Computed values

- titanium nitride TiN (Fm-3m), close-packed step with a square microfacet (A-step) on the Ti termination of the (111) surface, unreconstructed, one layer high, from the vicinal (223) surface with terraces 12.0 Å wide, second lowest-energy edge termination in PBEsol at midway chemical potentials, whose least coordinated atom is Ti with 3 neighbours, with 0.33 more N atoms per period than the crystal and its terraces would have: r2SCAN+rVV10 on rescaled PBEsol geometries (remark: run without spin, though a magnetic state lies lower; such dipoles came out smaller than the few measured ones) step dipole per period along the edge (positive values lower the work function) 0.500 D